formula	space group	system	theory	remark	result
BaTi2O5 (barium dititanate)	C2/m	biaxially strained by +1.5% in the (001) plane	r²SCAN	-	m_h* (harmonic average over directions) 3.052 m_0
Ga3As2Sb	I-4m2	-	PW91	-	E_form -0.27 eV atom⁻¹
NbMoPt2	Pmm2	-	r²SCAN	-	DOS within ~0.2 eV of E_F 0.482 states/eV per atom; mean Fermi speed 5.494 10⁵ m/s
YLiOSe	P3m1	at the lattice parameters of YLiOTe	GGA-PBE	without LO-TO splitting	highest phonon wavenumber at q = 0 (without LO–TO splitting) 438 cm⁻¹
Pd5AlI2	-	freestanding sheet, -1.5% in-plane uniaxial strain perpendicular to the shortest lattice vector	MACE-MPA-0 (machine-learned potential)	-	E_strained − E_unstrained 1.023 meV per atom; 2D uniaxial stress σ (positive in tension) -1.023 N/m
BaCaF4	P4/mmm	-	GGA-PBE	-	atomic volume 17.0 Å^3/atom
Al3AsSb2	I-4m2	-	AM05	-	average electron effective mass 0.12 m_0
LaPd2Ge3	P6/mmm	-	PET-OMat-S (machine-learned potential)	-	frequency of the lowest Γ-point optical mode (negative values denote imaginary frequencies) -31.08 cm⁻¹